Crystal & Symmetry & Theory & Intraband plasma frequency [eV] & Fermi velocity v$_F$ (rms) [×10⁵ m/s] & Interconnect figure of merit ρλ [×10⁻¹⁶ Ω m²] & Lowest free-carrier plasma energy [eV] & Largest intraband plasma frequency [eV] & Product of resistivity and electron mean free path along the most favourable axis [×10⁻¹⁶ Ω m²] \\
\hline
tetragonal Fe$_2$RhPt$_4$Cu intermetallic & P4mm, No. 99 & DFT (r2SCAN) & 5.98 & 5.89 & 9.10 & 4.38 & 6.64 & 7.08 \\
monoclinic chromium manganese zinc nitride Cr$_2$Mn$_4$Zn$_3$N$_3$ & C2/c, No. 15 & DFT (r2SCAN) & 1.43 & 1.75 & 48.0 & 1.09 & 1.70 & 38.1 \\
Ni9In2Sn & P4/mmm & DFT (r2SCAN) & 3.45 & 2.67 & 14.4 & 3.26 & 3.54 & 13.7 \\
tetragonal TiPd$_9$Sn$_2$ intermetallic & P4/mmm, No. 123 & DFT (r2SCAN) & 2.69 & 4.74 & 33.2 & 2.42 & 2.81 & 30.7 \\
hexagonal SrAgGa intermetallic & P$\bar{6}$m2, No. 187 & DFT (r2SCAN) & 5.47 & 7.26 & 12.6 & 5.25 & 5.58 & 12.6 \\
monoclinic Ba$_2$Zn$_2$Al intermetallic & C2/m, No. 12 & DFT (r2SCAN) & 2.53 & 3.04 & 27.0 & 1.55 & 3.16 & 16.9 \\
tetragonal HfZrTiNb intermetallic & P4mm, No. 99 & DFT (r2SCAN) & 4.28 & 3.41 & 9.79 & 3.68 & 4.55 & 8.82 \\
VMoRhPt & Pmmm & DFT (r2SCAN) & 6.15 & 6.33 & 8.57 & 6.03 & 6.28 & 8.41 \\
Zr5Bi & Cmmm & DFT (r2SCAN) & 2.84 & 2.74 & 17.9 & 2.59 & 3.17 & 14.5 \\
monoclinic La$_5$B$_2$O$_2$N$_4$ & C2/m, No. 12 & DFT (r2SCAN) & 2.68 & 4.38 & 31.2 & 1.85 & 3.51 & 19.4 \\
tetragonal strontium manganese platinum arsenide Sr$_2$MnPt$_3$As$_4$ & P$\bar{4}$m2, No. 115 & DFT (r2SCAN) & 3.49 & 5.73 & 25.7 & 2.06 & 4.02 & 19.8 \\
CaHfRuO6 & P-31c & DFT (r2SCAN) & 1.11 & 1.14 & 48.0 & 0.89 & 1.47 & 28.2 \\